- bixbyite In$_2$O$_3$ (No. 206), N–C complex (N$_{\mathrm{O}}$–C$_{\mathrm{O}}$), charge +3, atom: In with 3 O at 2.16 to 2.34 Å and 1 N at 2.24 Å, 1.6 Å from the defect: DFT (r2SCAN) Bader charge of In (ground state) 1.14 e, change in the Bader charge of In (from the perfect crystal) -0.79 e